- AlN, Ga_Al-V_Al complex, charge -2, spin 1/2, about Cs symmetry, nucleus: Al with 4 N at 1.80 to 1.93 Å, 3.8 Å from the atom with the most spin, mean of 2 alike: r2SCAN on HSE06 geometries (remark: the isotropic part lacks core polarization) a_iso(²⁷Al) -2.42 MHz, ²⁷Al dipolar hyperfine coupling b (A_∥ = a_iso + 2b) 0.29 MHz